Computed values

According to PET-MAD-S 1.6 (machine-learned potential), a (100) slab of orthorhombic PtPdSi2 in Pmn21 (3.6 Å film) has an E_surf of 1.3 J/m².
At the PBE+U level, a (100) slab of tetragonal ordered Hf0.5Ti0.5O2 in I-4m2 (5.8 Å film) (remark: doubtful: the cells may differ in a second way, such as a distortion that only some of them made, so their differences needn't come from the stated change) shows an E_surf of 0.9 J/m².
At the DFT (LDA) level, the (010) surface of TiCoSi in Pnma (7.3 Å film) (remark: doubtful: it includes the strain energy of another functional's geometry) shows an E_surf of 3.2 J/m².
At the SevenNet-l3i5 (machine-learned potential) level, a (001) slab of rocksalt HfC (18.4 Å film) shows an E_surf of 2.0 J/m². When HfC (phase not stated) is measured, the mean surface energy is 1.825 J/m² (1773 K, multiphase equilibrium).
According to DFT-PBE, a (010) slab of monoclinic ordered In0.5Al0.25Ga0.25P in Cm (4.0 Å film) has an E_surf of 0.5 J/m².
According to DFT-PBEsol, the (10-10) surface of AgRhO2 in P63/mmc (10.6 Å film) has an E_surf of 1.1 J/m².
According to MACE-MPA-0 (machine-learned potential), a (11-20) slab of WC-type NbN (8.8 Å film) has an E_surf of 2.4 J/m².
At the EAM (force field) level, a (11-20) slab of rhombohedral PtAg3Cu4 in R3m (4.1 Å film) shows an E_surf of 1.6 J/m².
At the DFT-r2SCAN level, a (100) slab of orthorhombic Ta2VC3 in Immm (9.2 Å film) shows an E_surf of 3.3 J/m².
According to RPBE, a (10-11) slab of corundum-type In2O3 (9.2 Å film) has an E_surf of 1.2 J/m².
According to PET-OMAD-S (machine-learned potential), a (100) slab of orthorhombic InGa2PAs2 in Imm2 (8.1 Å film) has an E_surf of 0.7 J/m².
According to MACE-MPA-0 (machine-learned potential), a (11-20) slab of rhombohedral HfZrCO in R3m (8.1 Å film) has an E_surf of 2.1 J/m².